DFT results

With DFT-r2SCAN, we obtain for U2Pt2Sn (space group P4_2/mnm) a Drude plasma energy ħΩ_p of 2.08 eV, a √⟨v_F²⟩ of 2.27 ×10⁵ m/s, a ρ0λ product of 29.3 ×10⁻¹⁶ Ω m², a minimum unscreened plasma frequency of 2.05 eV, a highest plasma frequency ωp in any direction of 2.13 eV and a ρλ product along the best axis of 26.2 ×10⁻¹⁶ Ω m². With DFT-r2SCAN, we obtain for V4WMn (space group P2/m) a Drude plasma energy ħΩ_p of 3.90 eV, a √⟨v_F²⟩ of 3.10 ×10⁵ m/s, a ρ0λ product of 11.1 ×10⁻¹⁶ Ω m², a minimum unscreened plasma frequency of 3.57 eV, a highest plasma frequency ωp in any direction of 4.39 eV and a ρλ product along the best axis of 9.16 ×10⁻¹⁶ Ω m². With DFT-r2SCAN, we obtain for Nd3Pt7Sb4 (space group C2/m) a Drude plasma energy ħΩ_p of 3.09 eV, a √⟨v_F²⟩ of 4.12 ×10⁵ m/s, a ρ0λ product of 22.7 ×10⁻¹⁶ Ω m², a minimum unscreened plasma frequency of 2.23 eV, a highest plasma frequency ωp in any direction of 3.88 eV and a ρλ product along the best axis of 15.3 ×10⁻¹⁶ Ω m². Calculations on V2AuAl (space group P4/mmm) with DFT-r2SCAN yield a Drude plasma energy ħΩ_p of 3.88 eV, a √⟨v_F²⟩ of 4.83 ×10⁵ m/s, a ρ0λ product of 16.7 ×10⁻¹⁶ Ω m², a minimum unscreened plasma frequency of 3.04 eV, a highest plasma frequency ωp in any direction of 4.24 eV and a ρλ product along the best axis of 14.0 ×10⁻¹⁶ Ω m². Calculations on LuY3S4 (space group C2/m) with DFT-r2SCAN yield a Drude plasma energy ħΩ_p of 6.14 eV, a √⟨v_F²⟩ of 8.30 ×10⁵ m/s, a ρ0λ product of 11.4 ×10⁻¹⁶ Ω m², a minimum unscreened plasma frequency of 5.71 eV, a highest plasma frequency ωp in any direction of 6.35 eV and a ρλ product along the best axis of 10.8 ×10⁻¹⁶ Ω m². Calculations on BaCaRhIn2 (space group P4/mmm) with DFT-r2SCAN yield a Drude plasma energy ħΩ_p of 2.75 eV, a √⟨v_F²⟩ of 3.57 ×10⁵ m/s, a ρ0λ product of 25.4 ×10⁻¹⁶ Ω m², a minimum unscreened plasma frequency of 2.70 eV, a highest plasma frequency ωp in any direction of 2.77 eV and a ρλ product along the best axis of 24.7 ×10⁻¹⁶ Ω m². With DFT-r2SCAN, we obtain for MgAu5Ge (space group P4/mmm) a Drude plasma energy ħΩ_p of 7.45 eV, a √⟨v_F²⟩ of 10.9 ×10⁵ m/s, a ρ0λ product of 10.2 ×10⁻¹⁶ Ω m², a minimum unscreened plasma frequency of 7.23 eV, a highest plasma frequency ωp in any direction of 7.56 eV and a ρλ product along the best axis of 9.94 ×10⁻¹⁶ Ω m². With DFT-r2SCAN, we obtain for FeCo6 (space group R-3) a Drude plasma energy ħΩ_p of 7.51 eV, a √⟨v_F²⟩ of 5.32 ×10⁵ m/s, a ρ0λ product of 6.08 ×10⁻¹⁶ Ω m², a minimum unscreened plasma frequency of 7.28 eV, a highest plasma frequency ωp in any direction of 7.95 eV and a ρλ product along the best axis of 5.19 ×10⁻¹⁶ Ω m².